First-principles data

| Formula | Space group | Case | Method | Remark | Spin-summed Fermi surface area [Å⁻²] | ⟨v_F⟩ [×10⁵ m/s] | Fermi-level DOS per atom [states/(eV atom)] |
|---|---|---|---|---|---|---|---|
| yttrium platinum silicide (YPt₂Si₂) | I4/mmm | - | TASK | not checked against measurements; the lattice has imaginary phonons at 295 K in one or more functionals | 27.1 | 6.77 | 0.489 |
| LuCu2 | Imma | - | HSE06 | not checked against measurements | 26.8 | 7.15 | 0.437 |
| Lu2Ni2In | Cmmm | with the a axis shorter than b | r²SCAN + SOC | not checked against measurements | 22.7 | 6.00 | 0.484 |
| LiRh₃ intermetallic | Imm2 | - | LAK | not checked against measurements | 47.1 | 5.98 | 0.770 |